formula	case	method	remark	result
clean (111)-oriented Cu2O surface	Si atom (in SiH3; bonded to 3 H, and to 3 Cu of the surface) of reacted Si2H6 (split into SiH3 (on Cu and O) and SiH3 (on Cu)), coverage = 0.81/nm2	r2SCAN+rVV10	another termination may be more stable; the surface is metastable, as it has a lower form; includes a rearrangement of the slab; other products may be lower	shortest bond length Si-H 1.49 Å; longest bond length Si-H 1.59 Å; shortest bond length Si-Cu (to the surface) 2.27 Å; longest bond length Si-Cu (to the surface) 2.40 Å; height above the adsorbate-free surface's top heavy atom 1.4 Å
GaN	complex of Ga-site Cd and a Ga vacancy defect (Cd(Ga)–Vac(Ga)), total spin moment of 1 μB in the +1 charge state and 0 μB in the 0 charge state	r2SCAN meta-GGA	the same atoms are lower as another defect; such energies were too low in their lab check	vertical emission energy if radiative (electron capture at charge +1) 1.28 eV; vertical photoionization energy (electron release from charge 0) 2.16 eV; vertical emission energy if radiative (hole capture at charge 0) 0.21 eV; vertical photoionization energy (hole release from charge +1) 1.09 eV
α-cristobalite SiO2(101) with 4.9 single silanols per nm²	band of the O-H stretch of weakly hydrogen-bonded OH bonded to Si (the highest in wavenumber of 3 such; one mode per cell) at the reacting site after the step O-H* + HfI4 → O-HfI3* + HI, 1.6 nm² cell	r2SCAN+rVV10	not checked against measurements; the product may have lower forms	infrared intensity (per cell, field normal to the surface) 2.6 km/mol
initially clean Ru(0001) with 5.3 O atoms added per nm²	recoil ejection of Ru from the surface, outward normal recoil of Ru (9 Ru-Ru, 2 Ru-O surface bonds, depth 1.21 Å below the top atom), cell area 0.76 nm², 0 K	r2SCAN+rVV10 on r2SCAN geometries	the same calculation in r2SCAN missed its lab check on differences between elements' cohesive energies	frozen-atom removal energy (to take neutral Ru far away with every atom frozen) 9.16 eV
4H-SiC	complex of Si-site Be and Si-site vanadium, 4H polytype, charge -1, on the Si site with 4 C at 1.88 to 1.89 Å and the Si site with 4 C at 1.89 to 1.90 Å, atom: V with 4 C at 1.83 to 1.99 Å, part of the defect	r2SCAN meta-GGA	-	Bader charge of V (ground state) 1.62 e
Si(100)-(2×1), with one Br on each dimer atom	one impact of a neutral 75 eV Ar atom, incident along the normal, aimed at a point 0.1 Å from the highest atom, which is Br, on a line that passes 0.10 Å from Br 2.1 Å above the top and 0.70 Å from Si at the top, slab at 0 K	PBEsol on r2SCAN geometries	not checked against measurements; the slab is thin for this impact; not converged with the k-mesh; one trajectory, not a mean	lasting energy change (of the relaxed slab and whatever left it, at rest, over the untouched slab and the free projectile) 13.83 eV
bare Co(0001) surface	F atom (in F2S; bonded to S; one of 2 alike) of reacted SF4 (split into F2S (on Co) and 2 × F (on Co)), coverage = 1.19/nm2	r2SCAN ΔSCF on r2SCAN+rVV10 geometries	its lab check passed, but had no case like this; other products may be lower	core-level F 1s binding energy (from the Fermi level, calibrated to one measured line) 684.40 eV
amorphous In-Ga-Zn oxide (In:Ga:Zn = 2:1:3)	In atom (bonded to 6 O; 3.96 Å from the defect) at an O vacancy holding one H (charge +1; as H on metal; the missing O was bonded to 1 Ga and 3 Zn; nearest metals Zn at 1.8 Å, Zn at 2.0 Å, Zn at 2.3 Å, Ga at 2.9 Å and Zn at 3.4 Å)	r2SCAN meta-GGA	not checked against measurements; a learned potential made the glass; without the cell's charged background, about 0.2 eV higher per unit of positive charge; with the core hole its sign may differ	initial-state In 1s binding-energy shift (relative to its element's mean in the defect-free film) 0.22 eV; initial-state In 1s binding-energy shift (relative to the same atom without the defect) 0.02 eV
the reaction SiH3Cl* → SiH3* + Cl* on Ni-terminated δ-Ni2Si(100) (axes b < a < c) precovered with 5.7 CO per nm²	1.05 nm² cell	optB88-vdW//rev-vdW-DF2	not checked against measurements; the layer rearranges into a higher form than its reference, and a lower one may exist; it may split as it lands	reaction energy (each species adsorbed separately) 0.04 eV
SiO2 on Si0.5Ge0.5(001) pseudomorphic to Si	Si atom (bonded to 3 O at 1.62 to 1.65 Å and 1 Si at 2.51 Å; 1.3 Å from the defect's centre; 5.3 Å into the amorphous SiO2 from the interface) at an O vacancy (charge 0; 4.5 Å into the amorphous SiO2 from the interface) in a stack	HSE06 ΔSCF	atoms' shifts narrowly missed their lab check; one small model of the interface; the alloy is an ordered stand-in; the frozen core made Si's shifts 12% too large in test molecules; includes this model's interface dipole	core-level Si 2p binding-energy shift (relative to the mean line inside the Si0.5Ge0.5 without the defect) 3.74 eV
a-Si3N4 (NH2 areal density = 4.3 nm⁻², NH areal density = 4.3 nm⁻²)	etch step (*N)3Si(OH) + H2O(g) → (*N)2Si(OH)2 + *NH (H2O breaking the Si-N back bond), Si site with initial bond lengths Si-O 1.65 Å and Si-N 1.74, 1.75, 1.77 Å, breaking the 1.77 Å bond, 1.16 nm² cell	RPBE//r2SCAN+rVV10	r2SCAN+rVV10 missed its lab check on barriers; a lower path may exist; its edge-sharing tetrahedra may be unusually reactive; one patch of a glass that a learned potential made; one site of one small amorphous model; the surface is metastable, as it has a lower form	activation barrier (from the adsorbed state) 2.28 eV; transition-state energy (relative to the separated reactants) 2.15 eV; reverse barrier 1.01 eV
rutile-type TiO2 with 4 substitutional V and 1 vacancy, both on the Ti sublattice, per 12 formula units	lowest-energy configuration found, relaxed to zero stress, space group P1, parent rutile axes with a ≤ b	PBEsol on r2SCAN+rVV10 geometries	not checked against measurements	mean Born effective charge of O along a -2.73 e; mean Born effective charge of O along b -2.71 e; mean Born effective charge of O along c -3.18 e